* slab model of the orthorhombic Pbcn Hf0.5Zr0.5O2 (111) surface (free-standing, 5 cation layers), indexed on a 4.9 × 5.7 × 5.2 Å cell, Hf and Zr in alternate planes, in-plane lattice relaxed, with areas as cut, bare: r2SCAN+rVV10 (remark: not checked against measurements; the film left that phase as it relaxed, and what it became depends on the search) layer-averaged cation Bader charge (cation layer 1 from the surface, mean of top and bottom) 2.65 e, layer-averaged cation Bader charge (cation layer 2 from the surface, mean of top and bottom) 2.65 e, layer-averaged cation Bader charge (cation layer 3 from the surface, mean of top and bottom) 2.65 e